First-principles data

According to HSE06 hybrid DFT, the zirconium 3d5/2 core state in tetragonal ZrSnTe [#129] has a binding energy relative to the Fermi level of 179.27 eV.